Calculated properties

RuAl [Pm-3m], under a constant hydrostatic pressure of 8 GPa, in shear on (110) along [001], other stresses relaxed, stress and strain counted from the hydrostatic state | RPBE (remark: past the first instability in r2SCAN) | true shear stress (at 21% shear strain): 18.7 GPa | true shear stress (at 24.5% shear strain): 18.7 GPa | true shear stress (at 28% shear strain): 18.3 GPa
gallium mononitride (GaN) [P6_3mc, #186], wurtzite-type, pure shear stress on (0001) along [1-100] added to a fixed isotropic tension of 2 GPa, cell otherwise relaxed, stress and strain taken from the prestressed state | DFT (PBEsol) | true shear stress (at 1.4% shear strain): 1.28 GPa | true shear stress (at 3.5% shear strain): 3.18 GPa | true shear stress (at 7% shear strain): 6.24 GPa | true shear stress (at 10.5% shear strain): 9.12 GPa | true shear stress (at 14% shear strain): 11.7 GPa | true shear stress (at 17.5% shear strain): 14.1 GPa
AlN [P63mc], ordered alloy with Ga on 1 of 6 Al sites, wurtzite structure, neutral Al5GaN6 cell of symmetry P31m, in shear on (10-10) along [-12-10], other stresses relaxed | RPBE | true shear stress (at 21% shear strain): 18.0 GPa | true shear stress (at 24.5% shear strain): 18.4 GPa | true shear stress (at 28% shear strain): 17.8 GPa
elemental silicon (Si) [Fd-3m, #227], pure shear stress on the (110) plane in the [001] direction | DFT (r2SCAN) | true shear stress (at 1.4% shear strain): 1.15 GPa | true shear stress (at 3.5% shear strain): 2.89 GPa | true shear stress (at 7% shear strain): 5.79 GPa | true shear stress (at 10.5% shear strain): 8.65 GPa | true shear stress (at 14% shear strain): 11.4 GPa | true shear stress (at 17.5% shear strain): 13.9 GPa